| crystal | system | method | remark | result |
|---|---|---|---|---|
| Si-H-terminated α-cristobalite SiO2(101) (4.9 groups/nm²) | reaction Si-H* + Mo(PhEt)2 → Si-Mo(PhEt)(PhEt·H)* (Mo(PhEt)2 = bis(ethylbenzene)molybdenum), A = 1.63 nm², P = 10 Pa | transition-state theory on r2SCAN+rVV10 | this method missed its lab check on sticking probabilities; a lower path may exist; the saddle may be that of another motion; with estimated vibrations | Arrhenius activation energy of the reaction from the adsorbed state (250 °C) 1.76 eV; log10 of the prefactor of the reaction from the adsorbed state in s⁻¹ (250 °C) 13.9; log10 of the rate constant of the reaction from the adsorbed state in s⁻¹ (250 °C) -3.1; log10 of the forward rate per site in s⁻¹, ignoring the reverse reaction (250 °C) -12.4 |
| TiN (100), bare | reaction [C4H9S]* + SiH3(NSi2H6) → NSi2H6* + [C4H9S]SiH3 at a full inhibitor layer of butanethiol (bound by BuSH → C4H9S* + ½ H2; 5.6 per nm²), A = 1.78 nm², P = 10 Pa | transition-state theory on r2SCAN+rVV10 | not checked against measurements; from a constrained structure, not a true saddle; the reference layer relaxed to a lower form; with estimated vibrations | Arrhenius activation energy of the reaction from the adsorbed state (250 °C) 4.52 eV; log10 of the prefactor of the reaction from the adsorbed state in s⁻¹ (250 °C) 8.5; log10 of the rate constant of the reaction from the adsorbed state in s⁻¹ (250 °C) -35.0; log10 of the reaction probability per collision (250 °C) -49.2 |
| pristine Ru(0001) | reaction Ru(tmm)(CO)3 → Ru(tmm)(CO)2* + CO* (Ru(tmm)(CO)3 = tricarbonyl(trimethylenemethane)ruthenium) at a full inhibitor layer of acetone (bound by acetone → C3H5O* + ½ H2; 4.4 per nm²), less one molecule per cell,, A = 1.57 nm² per cell | rev-vdW-DF2//r2SCAN+rVV10 | not checked against measurements; a lower path may exist; from a constrained structure, not a true saddle; the inhibitors move aside, over an unknown barrier; the top may be a constrained point on the way into the layer | transition-state energy (relative to the separated reactants) 0.24 eV; shift of the transition-state energy by the inhibitor (inhibited less uninhibited surface, each at its best site) 3.58 eV |
| a-HfO2 with an OH site density of 6.7 sites/nm² | reaction O-H* + GaMe3 → O-GaMe2* + CH4 (GaMe3 = trimethylgallium) at a full inhibitor layer of aniline (bound by aniline + OH* → C6H6N* + H2O; 4.2 per nm²), less one molecule per cell,, A = 1.19 nm² per cell | r2SCAN+rVV10 | one patch of a glass that a learned potential made | Bader charge of the reacting H atom at the transition state 0.45 e; Bader charge of the reacting Ga atom at the transition state 1.43 e; Bader charge of the reacting C atom at the transition state -0.47 e |
| pristine W(110) | tetrakis(dimethylamido)hafnium adsorbed on a full inhibitor layer of phenol (bound by phenol → C6H5O* + ½ H2; 2.7 per nm²), less one molecule per cell,, A = 1.48 nm² per cell | transition-state theory on rev-vdW-DF2//r2SCAN+rVV10 | not checked against measurements; its electronic state is in doubt; with estimated vibrations | Arrhenius activation energy of molecular desorption (250 °C) 0.76 eV; log10 of the rate constant of molecular desorption in s⁻¹ (150 °C) 10.0; log10 of the rate constant of molecular desorption in s⁻¹ (250 °C) 11.8; log10 of the rate constant of molecular desorption in s⁻¹ (350 °C) 12.9 |
| bare Cu(111) | reaction Ir(MeCp)(chd) → C12H14Ir* + H* (by C-H scission; Ir(MeCp)(chd) = (1,3-cyclohexadiene)(methylcyclopentadienyl)iridium) at a full inhibitor layer of aniline (bound by aniline → C6H6N* + ½ H2; 5.4 per nm²), less one molecule per cell,, 1.48 nm² cell, gas at 10 Pa | transition-state theory on optB88-vdW//r2SCAN+rVV10 | not checked against measurements; with estimated vibrations | Arrhenius activation energy of the reaction from the adsorbed state (250 °C) 2.70 eV; log10 of the rate constant of the reaction from the adsorbed state in s⁻¹ (250 °C) -12.6; log10 of the reverse rate constant in s⁻¹ (250 °C) 9.2; log10 of the reaction probability per collision (250 °C) -24.3 |
| amorphous Si3N4 with 4.3 NH2 and 4.3 NH per nm², carrying the product of RuCpEt(CO)2 → RuC9H10O2* (with new covalent bonds) | reaction Ru(C5H5)Et(CO)2* + H2 → RuHEt(CO)2* + CpH, A = 1.16 nm² per cell | HSE06-D3(BJ)//r2SCAN+rVV10 | not checked against measurements; its edge-sharing tetrahedra may be unusually reactive; one patch of a glass that a learned potential made; the reference surface relaxed to a lower form; the slab has a lower form | activation barrier (from the adsorbed state) 1.82 eV; transition-state energy (relative to the separated reactants) 1.71 eV; reaction energy (from the separated reactants to the adsorbed products) 1.14 eV; reaction energy (from the separated reactants to the separated products) 1.90 eV; desorption energy of the gaseous product 0.76 eV |